Computed values

HfZr₃O₈ in Pmm2 was studied in PET-OMat-S (machine-learned potential), where its volume equals 11.5 Å³/atom.
Within GGA-PBEsol, AgCd₂GaO₄ in P2/m is found to have a mean distance from the Ga site to its 2 nearest neighbours of 1.967 Å.
Hf2VRu3Si3 in Amm2 was studied in SevenNet-0 (machine-learned potential), where its lowest optical phonon at the zone centre (negative if imaginary) equals 85.27 cm⁻¹.
Within GGA-PBE, SnSi5C6 in P3m1 is found to have a lattice constant a of 3.178 Å, a lattice constant c of 15.67 Å, a density of 4.014 g/cm³, a mean distance to the nearest neighbour of 1.906 Å, a shortest distance from C to its first shell of neighbours of 1.849 Å and a longest distance from C to its first shell of neighbours of 2.060 Å.